According to HSE06 ΔSCF on r²SCAN+rVV10 geometries, an O atom (in C2H3O2; bonded to C, and to Sn of the surface; one of 2 alike) of reacted acetic acid (split into C2H3O2 (on Sn) and H (on O)) on SnO2(110) (rutile, clean surface) (surface concentration Γ = 0.78 nm⁻²) (remark: its lab check passed, but had no case like this; other products may be lower) has a BE(O 1s) relative to E_vac of the surface prior to adsorption (single-line experimental calibration) of 538.63 eV and a ΔBE(O 1s) vs. the substrate peak of 1.63 eV. According to LAK on r²SCAN geometries, AlAs (space group F-43m) doped with 6.8×10²⁰ cm⁻³ C occupying 3.12% of the Al sublattice (neutral dopants on a regular lattice, r2SCAN cell of the dopant-free crystal, SOC off) (remark: not checked against measurements) has a computed doped-minus-undoped band gap difference using the host-like band edges of -0.046 eV. According to RPBE//r²SCAN+rVV10, the reaction HF(g) → F(surface) + 1/2 H2(g) on F-adsorbed GaN(10-10) (θ = 2.0 F/nm², initially adsorbate-free surface) (0.99 nm² surface cell) (remark: not checked against measurements) has a mean reaction energy between zero coverage and this coverage of 0.04 eV. According to harmonic transition-state theory on r²SCAN+rVV10//rev-vdW-DF2, SiH4* decomposition to SiH3* and H* on the (110) face of molybdenum carrying 1.7 acetylacetonate groups per square nanometer (1.75 nm² cell, acac: acetylacetonate) (remark: the same calculation in rev-vdW-DF2 missed its lab check on clean surfaces' barriers; the search may have missed a lower arrangement of the layer; no saddle, as the path falls straight to the products) has a log₁₀ of the reaction probability per gas-surface collision at 300 °C, without blocking by the layer of 0.0.